RPBE predicts that Ti at the Σ9 (221)[1-10] symmetric tilt grain boundary in fcc Rh (1.15 solute atoms per nm²) (remark: the same calculation in r2SCAN missed its lab check) has a strongest-binding-site segregation energy, relative to the most stable site in bulk Rh (negative if bound) of -0.16 eV.